compound & space group & system & functional & remark & result \\
\hline
trigonal ordered In₀.₅Al₀.₅P (11-20) surface & P3m1 & film 8.0 angstroms in thickness & PBEsol & - & γ_surf 0.7 J m-2 \\
hexagonal boron nitride & P-6m2 & two-dimensional (2D) nanosheet, 2 monolayers & rVV10 & doubtful & ionization energy 5.9 eV \\
rhombohedral CuAl (10-10) surface & R-3m & film 4.0 angstroms in thickness & revPBE & - & work function 4.2 eV \\
L11 silver antimony telluride (11-20) surface & - & film 8.7 angstroms in thickness & PBE & - & electron affinity 4.0 eV \\
monoclinic MoWS₃Se & Cm & two-dimensional (2D) nanosheet, 1-layer slab & rev-vdW-DF2 & doubtful & ionization energy 6.1 eV \\
gray arsenic (11-20) surface & R-3m & film 13.3 angstroms in thickness & PET-OMAD-S (machine-learned potential) & - & γ_surf 0.7 J m-2 \\
LiYAlSi2 & Imm2 & neutral Al vacancy, 35-atom cell, from the pure elements & PBE & - & defect formation enthalpy ΔHf 1.1 eV \\
rhombohedral Bi₂MnP₂I₂ & R-3m & two-dimensional (2D) nanosheet, 2 monolayers & rev-vdW-DF2 & - & net magnetic moment μ 0.7 Bohr magnetons per atom \\
PtNiGeSi & P21 & (100) surface, 14.6 Å film & PBE & - & electronic DOS in a window of about ±0.2 eV centered on the Fermi energy 0.447 states/eV per atom \\
trigonal Nb₂MgPbSr₂O₉ & P-3m1 & - & PBE & - & heat of formation -2.6 eV/atom \\
cubic ordered Ta₀.₅Nb₀.₅Co₂ & F-43m & - & PBEsol & - & electronic DOS in a window of about ±0.4 eV centered on the Fermi energy 1.440 states/eV per atom; near-EF spin polarization -7.15 %; highest spin magnetic moment among all atomic sites 0.258 μ_B \\
tetragonal CuCaF₄ & I4/mcm & neutral hydrogen at an interstitial site (Hᵢ), 24-atom host supercell & PBE & doubtful & computed energy gap between occupied and unoccupied states 0.000 eV \\
HfZrCl8 & P2 & - & LDA & doubtful: it includes the strain energy of another functional's geometry & heat of formation -2.0 eV/atom \\
α-germanium nitride & - & neutral native nitrogen interstitial (Nᵢ), supercell of 28 atoms, under nitrogen-rich conditions & PBE & doubtful: it includes the strain energy of another functional's geometry & defect formation enthalpy ΔHf 3.9 eV \\
LaYS3 & P3m1 & (11-20) surface, 9.0 Å film & MACE-MPA-0 (machine-learned potential) & - & γ_surf 0.6 J m-2 \\
tetragonal V₂CN & P4/mmm & - & PBE & - & mean atomic volume 9 Å3/atom \\